Computed values

Q: What does PBE give for CoCu2Ni (Cmmm)?
A: The density of states within about 0.2 eV of the Fermi level is 1.242 states/eV per atom, the mean Fermi velocity is 2.363 10⁵ m/s, the spin polarisation near the Fermi level is -66.67 %, the largest spin moment on one atom is 1.655 μB, the Drude plasma energy (mean over directions) is 5.849 eV and the resistivity times mean free path, ρλ (mean over directions) is 6.548 10⁻¹⁶ Ω m².

Task: estimate the revTPSS result for Cr4AlSnC2 (P-6m2) (+2.4% biaxial strain in the (0001) plane, other dimensions held) (remark: doubtful).
Answer: density of states within about 0.2 eV of the Fermi level 0.841 states/eV per atom, spin polarisation near the Fermi level 25.32 % and largest spin moment on one atom 1.409 μB